Computed values

PBEsol on HSE06 geometries predicts that iridium at an interstitial site (Ir_{i}) in GaAs (gallium arsenide) (charge +2, spin 1/2, about Cs symmetry, nucleus: As with 4 Ga at 2.45 to 2.46 Å, 6.19 Å from the atom with the most spin, mean of 2 alike) (remark: the isotropic part lacks core polarization; in a test radical the isotropic part was over 25% off the all-electron value) has an isotropic ⁷⁵As hyperfine coupling a of 42.0 MHz and an axial ⁷⁵As hyperfine coupling b (A∥ = a + 2b) of 6.64 MHz.